Computed values

Task: estimate the HSE06 hybrid DFT result for Mn₁₁ScGe₁₁O₃₃(BO₃) [P1, triclinic].
Answer: formation energy per atom -1.94 eV/atom

Q: What does B3LYP give for CdZnO2 [P3m1]?
A: The formation energy per atom is -1.35 eV/atom.

Q: What does r2SCAN meta-GGA give for Zn₂GaTaN₄ [Pbca, orthorhombic]?
A: The formation energy per atom is -0.65 eV/atom.

Task: estimate the r2SCAN meta-GGA result for CdInO₂ [R-3m, rhombohedral].
Answer: formation energy per atom -1.28 eV/atom

Q: What does r²SCAN+rVV10 give for ordered BeTe₀.₅Se₀.₅ [I-42d, tetragonal]?
A: The formation energy per atom is -0.68 eV/atom.

Task: estimate the r2SCAN meta-GGA result for Ti₃Ta₂₂Hg₅ [P4, tetragonal].
Answer: formation energy per atom 0.02 eV/atom

Q: What does r2SCAN meta-GGA give for CsTaF6 [R-3]?
A: The formation energy per atom is -3.53 eV/atom.

Task: estimate the r2SCAN meta-GGA result for CaSc₂O₄ [Pnma, orthorhombic].
Answer: formation energy per atom -3.70 eV/atom

Q: What does r²SCAN+rVV10 give for ordered Hg₀.₂₅Cd₀.₇₅Te₂ [R-3, rhombohedral]?
A: The formation energy per atom is -0.23 eV/atom.

Q: What does r2SCAN meta-GGA give for ThMn₂₆Co₂₇ [Pm-3m, cubic]?
A: The formation energy per atom is -0.11 eV/atom.

Task: estimate the r²SCAN+rVV10 result for Ca₂Ir [Fd-3m, cubic].
Answer: formation energy per atom 0.00 eV/atom

Q: What does r²SCAN+rVV10 give for Li₂VF₆ [P2/m, monoclinic]?
A: The formation energy per atom is -3.20 eV/atom.

Q: What does r2SCAN meta-GGA give for Lu₆Zr₁₃N₂₀ [R-3m, rhombohedral]?
A: The formation energy per atom is -1.94 eV/atom.

Q: What does r²SCAN+U give for Ra₃Mo₂O₉ [P6₃/mmc, hexagonal] (treated as non-magnetic)?
A: The formation energy per atom is -2.61 eV/atom.

Task: estimate the HSE06 hybrid DFT result for LiCa₅V₃O₉ [C2/m, monoclinic].
Answer: formation energy per atom -2.73 eV/atom

Task: estimate the r2SCAN meta-GGA result for LiGaSe₂ [Pna2₁, orthorhombic].
Answer: formation energy per atom -1.06 eV/atom

Q: What does r2SCAN meta-GGA give for Ti₂Hg₂N [R-3m, rhombohedral]?
A: The formation energy per atom is -0.89 eV/atom.

Q: What does r²SCAN+rVV10 give for GeNb₂Te₄ [C2/m, monoclinic]?
A: The formation energy per atom is -0.37 eV/atom.

Q: What does r2SCAN meta-GGA give for Ti₂Os [I4/mmm, tetragonal]?
A: The formation energy per atom is -0.53 eV/atom.

Task: estimate the HSEsol result for Ag₁₆PbMg₈Ge₇Se₃₂ [P-4, tetragonal].
Answer: formation energy per atom -0.55 eV/atom

Task: estimate the r²SCANh result for BeB₂O₄ [I-4, tetragonal].
Answer: formation energy per atom -2.67 eV/atom

Task: estimate the r2SCAN meta-GGA result for Na₂CaTaAs₃ [Pnma, orthorhombic].
Answer: formation energy per atom -0.74 eV/atom

Task: estimate the r2SCAN meta-GGA result for Zr₃GeN [Cmcm, orthorhombic].
Answer: formation energy per atom -1.30 eV/atom

Q: What does r²SCANh give for PtMoO₄ [I-4, tetragonal]?
A: The formation energy per atom is -1.45 eV/atom.